Simulation summary

| compound | case | theory | minimum H-W internuclear distance [Å] | Bader partial charge on the H solute [e] | normal expansion relative to the clean grain boundary [Å] |
|---|---|---|---|---|---|
| H at the Σ3 STGB (boundary plane (111), tilt axis [1-10]) in bcc W | interstitial, 2.87 solute atoms/nm² | DFT-r2SCAN | 2.00 | -0.44 | 0.03 |